## SbScSe2Te in R3m, in the SbGaSe2Te lattice
PBE+D3(BJ) results
mean distance to the nearest neighbour: 2.780 Å
mean distance from the Sc site to its 6 nearest neighbours: 2.804 Å

## AuZn3 in Pm-3m, on the lattice of AuCu3
DFT-PBE results
mean distance to the nearest neighbour: 2.674 Å
mean distance from the Zn site to its 12 nearest neighbours: 2.674 Å